DFT results

## gallium nitride, cobalt at the gallium position, charge 0, spin 2, about Cs symmetry, nucleus: Ga with 4 N at 1.94 to 1.96 Å, 3.18 Å from the atom with the most spin
DD-PBE0 on HSE06 geometries results
remark: the isotropic part lacks core polarization
A_iso(⁶⁹Ga): 3.85 MHz
axial hyperfine coupling constant b of ⁶⁹Ga (with A∥ = a + 2b): 1.43 MHz